DFT (r2SCAN) run on added iridium atom in amorphous SiOₓ at x = 1.75, charge +3, mean over cells' lowest sites (remark: the glass is a bond-switching model) finished: spin moment of the whole cell (N↑ − N↓) = 0.0 Bohr magnetons
BEEF-vdW on rescaled rev-vdW-DF2 geometries run on Mo(100) slab with a single Sb-for-Mo substitution at 3.0 Å depth (remark: the same calculation in rev-vdW-DF2 missed its lab check on pure metals) finished: ΔE for host + SbH3(g) → host with Sb in place of one Mo + 3/2 H2(g) + Mo(s) = -0.69 eV, energy change on moving the impurity to this site from an equivalent site 4.6 Å below the surface = -0.48 eV
transition-state theory on r²SCAN+rVV10 run on 3C-SiC(001)-2x1, H-covered except at the site, reaction PH2* → PH* + H* (decomposition of an adsorbed fragment; the group's H moves to a surface Si atom that is bonded to its site) at the two atoms of one dimer (Si-PH2 and bare Si), 1.52 nm² cell (remark: this method missed its lab check on barriers; the reference surface relaxed to a lower form) finished: log10 k (k in s⁻¹) at 1100 °C = 9.5, log10 k (k in s⁻¹) at 1350 °C = 10.0, log10 k (k in s⁻¹) at 1600 °C = 10.5
HSE06 (relaxed in HSE06) + transition-state theory with r²SCAN prefactors run on substitutional Cl at the O site in a-InGaZnO with In:Ga:Zn = 2:2:1, mean over sites (remark: a learned potential made the glass; not checked against measurements; a lower hop is often missed; one hop doesn't show how mobile it is) finished: log10 of the Cl hopping rate in s⁻¹ over the lowest barrier, charge state +1, at 100 °C = -2.2, log10 of the Cl hopping rate in s⁻¹ over the lowest barrier, charge state +1, at 250 °C = 2.3, log10 of the Cl hopping rate in s⁻¹ over the lowest barrier, charge state +1, at 400 °C = 4.8
hybrid DFT (HSE06) run on alpha-aluminium oxide, (Cl_{O}–Y_{Al}) defect complex, charge 0, spin 1/2, about C1 symmetry, nucleus: Cl with 3 Al at 2.12 to 2.24 Å and 1 Y at 2.44 Å, part of the defect, 2.44 Å from the atom with the most spin (remark: this charge is never the stable one) finished: CQ(³⁵Cl) = 17.8 MHz, electric field gradient asymmetry parameter = 0.75, net spin within the atom's Voronoi cell = 0.089 electrons, l = 0 projected spin population in the atom's PAW sphere = 0.001 electrons, p contribution to the site's PAW-sphere spin magnetisation = -0.010 electrons, d contribution to the site's PAW-sphere spin magnetisation = 0.045 electrons
DFT (r2SCAN) run on amorphous indium gallium zinc oxide with an atomic ratio of In:Ga:Zn = 2:1:2, In atom (bonded to 6 O; 3.72 Å from the defect) at interstitial H (charge -1; as a hydroxyl; nearest metals In at 2.7 Å, Zn at 2.7 Å, Zn at 2.7 Å, Ga at 2.9 Å and Zn at 3.0 Å) (remark: not checked against measurements; a learned potential made the glass; metals trap two of the electrons, and in HSE06 such forms are almost never as stable as charge +1; includes a lasting rearrangement of the glass; without the cell's charged background, about 0.2 eV higher per unit of positive charge; with the core hole its sign may differ) finished: initial-state chemical shift of the In 1s binding energy from its mean in the defect-free film = -0.11 eV, defect-induced initial-state shift in the In 1s binding energy of the same atom = -0.17 eV
binary-encounter-Bethe (BEB) theory on G0W0 levels//ωB97X-D3(BJ) run on gaseous SnH2(PH3), name: dihydrido(phosphine)tin (remark: not checked against measurements) finished: total electron ionization cross section at 8 eV = 0.00197 Å², total electron ionization cross section at 10 eV = 0.828 Å², total electron ionization cross section at 12 eV = 2.04 Å², total electron ionization cross section at 15 eV = 3.83 Å², total electron ionization cross section at 20 eV = 6.72 Å², total electron ionization cross section at 30 eV = 9.85 Å²
ωB97M-V//ωB97X-D3(BJ) run on the gas-phase abstraction MoHCp(CO)3 + NH2 → MoCp(CO)3 + NH3 (remark: this method missed its lab check on transition metals' reaction enthalpies) finished: reaction enthalpy ΔHr (298 K) = -163.0 kJ mol⁻¹, Gibbs free energy of reaction at 100 °C and 1 bar = -167.7 kJ mol⁻¹, Gibbs free energy of reaction at 200 °C and 1 bar = -168.5 kJ mol⁻¹, Gibbs free energy of reaction at 300 °C and 1 bar = -169.1 kJ mol⁻¹, Gibbs free energy of reaction at 400 °C and 1 bar = -169.6 kJ mol⁻¹